Calculated properties

## Ti at the Σ3(110) twist GB in bcc Mo, substituting for Mo, 4.75 solute atoms per nm²
LAK + Landauer transport results
remark: the same calculation in r2SCAN missed its lab check on pure metals' clean boundaries; the solute hardly binds there; the solute's site lies off the boundary plane; the solute changed the boundary's structure; may not be converged
solute-induced increase in specific grain boundary resistance: 0.289 fΩ m²
specific resistance: 1.08 fΩ m²
average reflection probability R: 54.6 %
Landauer conductance divided by cross-sectional area: 0.5052 ×10¹⁵ S/m²

## an isolated pair of neutral Cu and Bi atoms, lowest electronic state found, classical scattering by the repulsive part of the potential, by centre-of-mass energy
scalar-relativistic ωB97M-V results
remark: not checked against measurements
transport cross section at 100 eV: 4.75 Å²
transport cross section at 300 eV: 3.10 Å²
transport cross section at 1000 eV: 1.74 Å²
transport cross section at 3000 eV: 0.967 Å²

## amorphous InGaZnO4 of low density (4.75 g/cm³), Zn atom (bonded to 4 O; 2.79 Å from the defect) at interstitial H (charge -1; as a hydroxyl; nearest metals Zn at 2.6 Å, In at 2.7 Å, Ga at 2.7 Å, Zn at 2.8 Å and Ga at 2.9 Å)
LAK on r²SCAN geometries results
remark: such values missed their lab check; a learned potential made the glass; metals trap two of the electrons, and in HSE06 such forms are almost never as stable as charge +1; includes a lasting rearrangement of the glass
⁶⁷Zn quadrupolar coupling constant C_Q: -11.0 MHz

## gas-phase ion-pair formation e⁻ + Ti(MeCp)F3 → TiF3⁻ + MeCp⁺ + e⁻
PBE0-D3(BJ)//ωB97X-D3(BJ) results
remark: not checked against measurements; a ground state's spin is unsure
thermodynamic threshold energy at 0 K: 10.07 eV

## the reaction SiFI3* → SiFI2* + I* on Si-terminated MnP-type RhSi(011) (axes b < a < c)
harmonic transition-state theory on r²SCAN+rVV10//rev-vdW-DF2 results
remark: the same calculation in rev-vdW-DF2 missed its lab check on barriers; no saddle, as the path falls straight to the products
log10 of the forward rate coefficient in s⁻¹ at 200 °C: 12.5
log10 of the forward rate coefficient in s⁻¹ at 300 °C: 12.5
log10 of the forward rate coefficient in s⁻¹ at 400 °C: 12.6
log10 of the reverse rate constant in s⁻¹ at 300 °C, per site at unit coverages: -2.4
base-10 logarithm of the reactive sticking coefficient at 300 °C: 0.0

## amorphous indium gallium zinc oxide with an atomic ratio of In:Ga:Zn = 1:3:2, Ga atom (bonded to 4 O at 1.82 to 1.86 Å), defect-free, quenched sample 5
r²SCAN with semicore states results
remark: such values missed their lab check; a learned potential made the glass
⁷¹Ga C_Q: 17.5 MHz

## SnH3Cl → SnH2Cl + H (gas phase)
ωB97M-V//ωB97X-D3(BJ) results
remark: not checked against measurements
D_0: 3.14 eV

## bare AlN(10-10), C atom (in C2H6N; bonded to 3 H and N; one of 2 alike) of reacted SiMe2(NMe2)2 (split into C4H12NSi (on Al and N) and C2H6N (on Al)), coverage 1.08 per nm²
r²SCAN+rVV10 results
remark: other products may be lower
C-H bond distance: 1.10 Å
C-N bond distance: 1.45 Å
vertical offset Δz from the highest non-H atom of the pre-adsorption surface: 2.5 Å

## Σ5 (310)[001] symmetric tilt grain boundary in L12 Al3Sc
r²SCAN + Landauer transport results
remark: this method missed its lab check on pure metals' clean boundaries
specific resistance: 1.79 fΩ m²
average reflection probability R: 50.9 %
Landauer conductance divided by cross-sectional area: 0.2841 ×10¹⁵ S/m²

## hydrogenated amorphous silicon nitride (SiN:H) with 20% H (modelled as Si44N62H26), reaction Si-N + H2S → Si-SH + H-N of one molecule with one Si-N bond, at the bond with the lowest transition state found
PBE0-D3(BJ) on r²SCAN+rVV10 geometries results
remark: barely checked against measurements; the glass is a bond-switching model; probably about 0.2 eV too low, to judge by coupled cluster on molecules
activation energy E_a from the lowest-energy pre-reaction state at the bond: 0.22 eV

## amorphous indium gallium zinc oxide with an atomic ratio of In:Ga:Zn = 1:2:1, O atom (bonded to 2 Ga and 2 Zn; 3.77 Å from the defect) at interstitial H (charge +1; as a hydroxyl; nearest metals Ga at 2.5 Å, Ga at 2.5 Å, In at 2.6 Å, Ga at 2.9 Å and Ga at 3.3 Å)
r²SCAN results
remark: such values missed their lab check; a learned potential made the glass
electric quadrupole coupling constant C_Q of the O-17 nucleus: -2.68 MHz
η (EFG): 0.64

## c-In2O3, Ga replacing In (Ga_In), on the In site with 6 O neighbours at a mean 2.18 Å, net spin 1 μB at charge +1 and 0 μB at charge 0
DD-r²SCAN + one-dimensional multiphonon theory with HSE06 coupling results
remark: other routes probably dominate; such values missed their lab check badly, and real capture can be far faster
electron trapping cross-section at room temperature, direct multiphonon mechanism, trap charge +1 before capture: 3.6e-19 cm²